First-principles data

Formula, Space group, System, Method, Remark, Result
rhodium silicide RhSi, "Pnma, no. 62", "(100) face, outer planes as cut: Si/Si/Rh/Rh at depths of 0.0/0.7/1.7/1.8 Å, axes: 5.6 × 3.1 × 6.4 Å", rev-vdW-DF2, not checked against measurements, surface energy (at mid-range chemical potentials) 2.41 J/m²; surface energy (Si-poor limit) 2.82 J/m²; surface energy (Si-rich limit) 2.01 J/m²
pseudomorphic Ir on bare ZrN(100), -, -, RPBE, the same calculation in r2SCAN+rVV10 missed its lab check on wetting; a stack has a lower form in a 2×2 cell, formation energy per atom of monolayer 2 relative to the unstrained bulk metal 0.56 eV; formation energy per atom of monolayer 3 relative to the unstrained bulk metal -0.10 eV
5-layer stack of WSe2 in AbA BaB CbC BaB AbA stacking, -, "stacking notation starts at the bottom, capitals mark anions", rev-vdW-DF2, not checked against measurements, valence-band maximum (VBM) vs. vacuum above the slab -5.107 eV; conduction band edge Ec relative to the vacuum level on the upper side -4.055 eV
"elementary step cyclo[CH(SiI)CHCHCHCH]* → C5H5* + SiI* on TiSi(210) (Si termination, cell axes b < c < a)", -, -, r2SCAN+rVV10//rev-vdW-DF2, not checked against measurements, ΔE of reaction with adsorbates at infinite separation -0.12 eV
one Sc atom on a suspended graphene membrane with a four-atom pore made by removing one C and the three atoms bonded to it, -, at the preferred binding site, r2SCAN+rVV10, -, "vertical distance from the sheet midplane 0.02 Å; Bader effective charge of Sc, positive for electron loss 1.76 e; nearest-neighbour Sc–C distance 2.05 Å"
gas-phase protolysis Mo(N(CH3)2)4 + CH3OH → Mo(N(CH3)2)3(CH3O) + HN(CH3)2, -, -, r2SCAN-D4//ωB97X-D3(BJ), the same calculation in ωB97M-V missed its lab check on transition metals' reaction enthalpies, heat of reaction ΔH at 298 K -18.5 kJ/mol
gaseous B(NH3), -, name: ammineboron, binary-encounter-Bethe (BEB) theory on Hartree-Fock orbitals with an ωB97M-V threshold, not checked against measurements, total cross section for ionization by electron impact at 8 eV 0.706 Å²; total cross section for ionization by electron impact at 10 eV 1.46 Å²; total cross section for ionization by electron impact at 12 eV 2.23 Å²; total cross section for ionization by electron impact at 15 eV 3.12 Å²; total cross section for ionization by electron impact at 20 eV 4.10 Å²; total cross section for ionization by electron impact at 30 eV 5.53 Å²
H-loss channel forming PCl2⁻ in DEA to gaseous PHCl2, -, -, ωB97M-V//ωB97X-D3(BJ), not checked against measurements, thermochemical threshold at 0 K 1.44 eV
gaseous SnH(NMe2)2⁻, -, "singlet, anion of: bis(dimethylamido)hydridotin", ωB97X-D3(BJ), -, vibrational zero-point energy 4.547 eV
gas-phase dissociative ionization e⁻ + Hf(NH2)(NMe2) → Hf(NH2)⁺ + NMe2 + 2 e⁻, -, -, r2SCAN-D4//ωB97X-D3(BJ), not checked against measurements, thermochemical threshold at 0 K 9.88 eV
gas-phase reaction Zr(SiCl3)Cl3 → ZrCl3 + SiCl3, -, -, PBE0-D3(BJ), -, "Zr-L bond length in the reactant (L = leaving ligand, bound through Si) 2.727 Å; total Mayer-Wiberg bond order to the leaving ligand 0.77; relaxed stretching force constant of the bond being broken 118 N/m; q_Bader(leaving ligand) in the reactant -0.43 e; vertical bond dissociation energy, electronic energy only 249 kJ/mol"
Ni2B, I4/mcm, "(001) top surface, current in that plane and perpendicular to [100], single crystal with fully diffuse surfaces", r2SCAN + a Boltzmann size-effect model, not checked against measurements; its bulk resistivity comes from a calculation that missed its lab check, "line resistivity at 295 K (5 nm CD, aspect ratio 1) 21.0 μΩ-cm; line resistivity at 295 K (10 nm CD, aspect ratio 1) 15.5 μΩ-cm; line resistivity at 295 K (20 nm CD, aspect ratio 1) 12.6 μΩ-cm"